Formula	Space group	System	Theory	Remark	Result
orthorhombic VPd2	Immm	-1.6% strain applied along the [001] axis	r2SCAN	without LO-TO splitting	top optical phonon 228 cm-1
orthorhombic K2AgSb	Cmcm	-	PET-OMat-S+D3(BJ) (machine-learned potential)	-	energy of formation -0.38 eV/atom
Pb5Hg2S6Se	Imm2	-	HSE06	-	theoretical smallest direct gap 1.471 eV
wakefieldite (YVO4)	-	-	LDA	-	energy of formation -3.44 eV/atom
MgCdZnTe3	P63mc	-	r2SCAN+rVV10	-	mean electron mass 0.13 m_e
cubic V3Se	Pm-3n	-	PET-OMat-S (machine-learned potential)	-	lowest optical phonon at the zone centre (negative if imaginary) 144.7 cm⁻¹
YScCu2O4	P-3m1	-	r2SCAN+D3(BJ)	-	energy of formation -2.56 eV/atom
tetragonal MgHg3Te4	P-4m2	-	PBEsol	-	lowest optical phonon at the zone centre (negative if imaginary) 19.83 cm⁻¹
rhombohedral LiNO3	R-3c	-	HSEsol	-	theoretical smallest direct gap 5.684 eV
rhombohedral CsAgF2	R-3m	-	PBEsol	-	lowest optical phonon at the zone centre (negative if imaginary) 62.69 cm⁻¹; mean electronic relative permittivity 2.318; long-wavelength refractive index (mean over directions) 1.523; birefringence (extraordinary less ordinary index) 0.013
Y2CoSn3	Cm	-	HSE06	-	theoretical band gap 0.00 eV
tetragonal SrAl2S4	I422	-	LDA	doubtful	hole mass (harmonic mean over directions) 1.278 m_e